Simulation summary

PBEsol+DMFT gives the (010) face of orthorhombic InMoO4 (Cmmm, orthorhombic) (13.6 Å film) a largest long-lived d-shell local moment in the paramagnetic state of 0.928 μ_B and a maximum instantaneous local moment of a d shell of 1.671 μ_B.

r2SCAN gives the (110) surface of ScCu2Al (Fm-3m) (6.5 Å film) a work function φ of 4.00 eV.

MS0 predicts that the (110) face of tetragonal Fe4RuZr5 (P4/mmm, tetragonal) (8.9 Å film) has a net magnetization of 0.23 μB/atom.

vdW-DF3-opt2 predicts that a thin (110)-oriented layer of SnCdSb2 (about 14 Å thick) has a calculated bandgap of 0.15 eV.

MACE-MPA-0 (machine-learned potential) predicts that orthorhombic WMoSi6C8 (Amm2, orthorhombic) has a transverse sound velocity vt of the polycrystalline aggregate of 4.337 km s⁻¹ and a θD from the mean sound velocity of 639.8 K.

GAM predicts that the (110) face of tetragonal Au4Mn3 (I4/mmm, tetragonal) (7.0 Å film) (remark: not the ground state) has a work function φ of 4.40 eV.

AM05 gives the point defect Sn(Si) (site 5 of 5) in trigonal NiCo2HfSi5 (P3m1, trigonal) (1 in 20) (remark: doubtful: it includes the strain energy of another functional's geometry) a ΔE_sub of 1.12 eV.

HSE06 predicts that the (11-20) face of trigonal RuCrMo2N4 (P3m1, trigonal) (5.6 Å film) has a calculated bandgap of 0.00 eV.

PET-OMat-S (machine-learned potential) gives tetragonal La2PAs (P4/mmm, tetragonal) (remark: without LO-TO splitting) a top zone-centre optical mode of 180 1/cm.

PET-OMat-S (machine-learned potential) gives the point defect Fe(Pd) (site 2 of 3) in orthorhombic CuPd4Sr2Ge3 (C222, orthorhombic) (1 in 12) a ΔE_sub of 1.11 eV.

HSE06 gives Mn3Co2Te6 (R-3) (remark: doubtful) a cell volume per atom of 23.5 Å³ per atom.

HSE06 gives the point defect Sb(Te) (next to 1 Cd and 3 Zn) in monoclinic Zn2HgCd3Te6 (Pm, monoclinic) (1 in 12) (remark: doubtful: it includes the strain energy of another functional's geometry) a ΔE_sub of 1.91 eV.

optB88-vdW predicts that the point defect V(Zn)^× in cubic ZnRhSb (F-43m, cubic) (24-atom cell) has a N(E) within ~0.4 eV of EF of 0.566 states/eV per atom.

PBEsol predicts that a 2D sheet of Ga4In2Te3S3 (remark: doubtful) has a CBM depth below vacuum of 4.17 eV.

r2SCAN predicts that the point defect Cu(i)^× in trigonal RhCuF6 (P-31c, trigonal) (48-atom cell) has a total magnetization of the cell of 11 μ_B and a largest on-site spin moment of 1.013 μ_B.

PBEsol predicts that the (010) face of orthorhombic Zr3HfN2 (Amm2, orthorhombic) (11.4 Å film) has a N(E) within ~0.2 eV of EF of 0.709 states/eV per atom.

PBEsol predicts that the (100) face of orthorhombic AlSiP3 (Pnma, orthorhombic) (11.7 Å film) (remark: doubtful: the cells may differ in a second way, such as a distortion that only some of them made, so their differences needn't come from the stated change) has a CBM depth below vacuum of 5.04 eV.

PBEsol+DMFT predicts that the point defect W(Ti) (site 2 of 2) in rhombohedral Ti4ZrN2 (R-3m, rhombohedral) (1 in 16) has a largest long-lived d-shell local moment in the paramagnetic state of 0.170 μ_B and a maximum instantaneous local moment of a d shell of 1.571 μ_B.

PBE0 predicts that the point defect Ca(Mg) in triclinic Ga2MgSe2Te2 (P1, triclinic) (1 in 5) has a calculated maximum bandgap in the neighbourhood of the Fermi energy of 3.113 eV and a calculated gap between the highest occupied and lowest unoccupied levels of 3.113 eV.

PET-OMat-S (machine-learned potential) predicts that orthorhombic Cr15Sb (Immm, orthorhombic) (close pair) has an energy of the pair relative to the two isolated defects of 0.817 eV.

LDA predicts that the point defect Ru(Sn) in kesterite-type CZTSe (1 in 4) has a calculated gap between the highest occupied and lowest unoccupied levels of 0.058 eV.

HSE06 gives the point defect V(Sr)^× in a sheet of SrO4Cl2 (28-atom cell) (remark: doubtful: the run may have ended in a false, metastable or unconverged electronic or spin state) a calculated maximum bandgap in the neighbourhood of the Fermi energy of 2.694 eV, a calculated gap between the highest occupied and lowest unoccupied levels of 1.877 eV and a largest on-site spin moment of 0.101 μ_B.

r2SCAN+SOC predicts that the (100) face of tetragonal Y2Sb (P4/nmm, tetragonal) (4.4 Å film) has a work function φ of 3.27 eV.

r2SCAN predicts that monoclinic CrTiHf3N4 (Cm, monoclinic) has a net magnetization of 0.15 μB/atom.